{"compound": "CoPdO3", "space_group": "R-3", "method": "PBEsol+DMFT", "largest long-lived d-shell local moment in the paramagnetic state [μB]": 0.513, "maximum equal-time d-shell moment [μB]": 1.364}